Compound	Space group	System	Method	Remark	²⁹Si A-tensor principal component of least magnitude [MHz]	²⁹Si principal hyperfine coupling constant (intermediate in magnitude) [MHz]	Largest-magnitude principal component of A(²⁹Si) [MHz]
4H-SiC	P63mc	S on C's site next to S on C's site, 4H polytype, charge +1, spin 1/2, on the hexagonal site of C and the quasi-cubic site of C, about Cs symmetry, nucleus: Si with 4 C at 1.88 to 1.89 Å, 2.73 Å from the atom with the most spin, mean of 2 alike	hybrid DFT (HSE06)	the isotropic part lacks core polarization	-20.4	-20.7	-24.7